wurtzite GaN, Ga_{N} defect, charge +1, spin 3/2, about C3v symmetry, nucleus: Ga with 4 N at 1.92 to 1.96 Å, 4.94 Å from the atom with the most spin, mean of 3 alike by PBEsol on HSE06 geometries (remark: the isotropic part lacks core polarization) -> isotropic ⁶⁹Ga hyperfine coupling a 10.5 MHz, axial ⁶⁹Ga hyperfine coupling b (A∥ = a + 2b) 1.58 MHz